According to HSE06, the cubic BeTe(110)/tetragonal ZnGeAs2(110) interface, lattice match 4 (remark: this method missed its lab check) has a valence offset (film less substrate) of -0.29 eV and a conduction offset (film less substrate) of 1.04 eV.

According to r²SCAN+rVV10, the tetragonal CuInS2(110)/tetragonal Ga2AsP(112) [zincblende (110)] interface, lattice match 2 (remark: not checked against measurements) has a valence offset (film less substrate) of 0.08 eV and a conduction offset (film less substrate) of -0.96 eV.

At the r²SCAN+rVV10 with HSE06 band edges level, I4/mmm K2MgH4(001) on P21/c La2Si2O7(001) shows a valence offset (film less substrate) of 2.04 eV and a conduction offset (film less substrate) of -0.31 eV.

According to r²SCAN+rVV10 with HSE06 band edges, the monoclinic HfZrO4(10-2) [ferroelectric hafnia (210)]/monoclinic Ta2O5(100) interface has a valence offset (film less substrate) of 0.68 eV and a conduction offset (film less substrate) of 1.71 eV.

At the r²SCAN+rVV10 with HSE06 band edges level, the rhombohedral BaTiF6(01-12)/cubic CdS(110) interface shows a valence offset (film less substrate) of -4.04 eV and a conduction offset (film less substrate) of 0.48 eV.

According to r²SCAN+rVV10 with HSE06 band edges, the orthorhombic Sc2S3(001)/cubic K2Pt(110) interface has a valence offset (film less substrate) of -0.16 eV and a conduction offset (film less substrate) of -0.05 eV.

According to r²SCAN+rVV10 with HSE06 band edges, Fm-3m RbI(110) on F-43m CdTe(110) has a valence offset (film less substrate) of -1.12 eV and a conduction offset (film less substrate) of 2.19 eV.

At the r²SCAN+rVV10 with HSE06 band edges level, F-43m ZnSe(100) on Cmc21 SrBi2Ta2O9(100) shows a valence offset (film less substrate) of 2.35 eV and a conduction offset (film less substrate) of 0.95 eV.

At the r²SCAN+rVV10 with dielectric-dependent hybrid r²SCAN band edges level, the cubic InAs(100)/tetragonal CuAlTe2(001) interface, lattice match 2 (remark: not checked against measurements) shows a valence offset (film less substrate) of -0.30 eV and a conduction offset (film less substrate) of -2.25 eV.

At the r²SCAN+rVV10 with HSE06 band edges level, the tetragonal NbBO4(100)/hexagonal CuScO2(10-10) interface shows a valence offset (film less substrate) of -1.40 eV and a conduction offset (film less substrate) of -0.75 eV.

According to r²SCAN+rVV10 with HSE06 band edges, the cubic GeTe(111)/rhombohedral UO2F2(0001) interface has a valence offset (film less substrate) of 3.75 eV and a conduction offset (film less substrate) of -0.28 eV.

At the r²SCAN+rVV10 with HSE06 band edges level, the tetragonal SrHCl(001)/orthorhombic SrBi2Ta2O9(100) interface shows a valence offset (film less substrate) of 1.08 eV and a conduction offset (film less substrate) of 2.38 eV.

At the r²SCAN+rVV10 level, the tetragonal CuAlTe2(110)/tetragonal AlInAs2(100) [zincblende (110)] interface (remark: not checked against measurements) shows a valence offset (film less substrate) of 0.42 eV and a conduction offset (film less substrate) of 0.85 eV.

At the r²SCAN+rVV10 with HSE06 band edges level, Pbcn MgNb2O6(100) on P-3m1 Ba3MgNb2O9(0001) shows a valence offset (film less substrate) of -0.73 eV and a conduction offset (film less substrate) of 0.19 eV.

According to r²SCAN+rVV10 with HSE06 band edges, the cubic CuBr(100)/cubic GaAs(100) interface, lattice match 2 (remark: not checked against measurements) has a valence offset (film less substrate) of -0.08 eV and a conduction offset (film less substrate) of 0.80 eV. In the lab, the interface of GaAs with CuBr shows a valence band offset of 0.85 eV (GaAs's edge is the higher, photoemission) and a conduction band offset of 0.74 eV (in size, photoemission).

According to r²SCAN+rVV10 with HSE06 band edges, the tetragonal MgGeAs2(110)/orthorhombic TlI(111) interface has a valence offset (film less substrate) of 0.98 eV.

According to r²SCAN+rVV10 with HSE06 band edges, the cubic Y3Al5O12(100)/cubic CaSe(100) interface has a valence offset (film less substrate) of -2.81 eV and a conduction offset (film less substrate) of 0.59 eV.

At the r²SCAN+rVV10 with dielectric-dependent hybrid r²SCAN band edges level, the cubic GaP(110)/tetragonal CuAlS2(110) interface, lattice match 3 (remark: this method missed its lab check) shows a valence offset (film less substrate) of 0.66 eV and a conduction offset (film less substrate) of -0.47 eV.

According to r²SCAN+rVV10 with HSE06 band edges, the tetragonal Ca2ZnN2(001)/orthorhombic Ag3PSe4(110) interface has a valence offset (film less substrate) of 0.69 eV and a conduction offset (film less substrate) of 0.97 eV.

According to r²SCAN+rVV10 with HSE06 band edges, the rhombohedral CdCl2(0001)/orthorhombic MgTi2O5(001) interface has a valence offset (film less substrate) of -0.97 eV and a conduction offset (film less substrate) of -0.56 eV.

According to r²SCAN+rVV10 with HSE06 band edges, the hexagonal BaTiSi3O9(0001)/rhombohedral Bi2Te2Se(0001) interface has a valence offset (film less substrate) of -2.69 eV.

At the r²SCAN+rVV10 with HSE06 band edges level, the trigonal Si3N4(10-10)/orthorhombic Sb2S3(100) interface shows a valence offset (film less substrate) of -0.47 eV and a conduction offset (film less substrate) of 3.89 eV.

According to r²SCAN+rVV10 with HSE06 band edges, the tetragonal Ba2PbO4(001)/trigonal BaMg2P2(10-11) interface has a valence offset (film less substrate) of -2.29 eV and a conduction offset (film less substrate) of -1.63 eV.

At the r²SCAN+rVV10 with HSE06 band edges level, the tetragonal HgCdTe2(100) [zincblende (110)]/hexagonal CdSe(10-10) interface shows a valence offset (film less substrate) of 0.73 eV and a conduction offset (film less substrate) of -0.30 eV.